1. La2Ti2O7 (P21), self-trapped hole: DFT (r2SCAN) self-trapping energy 0.61 eV, energy level above the valence band maximum 1.70 eV, lattice distortion energy 1.09 eV
2. Nb3SBr7 (P3m1), self-trapped hole: r²SCAN+rVV10 self-trapping energy 0.14 eV, energy level above the valence band maximum 0.38 eV, lattice distortion energy 0.24 eV, hopping barrier 0.08 eV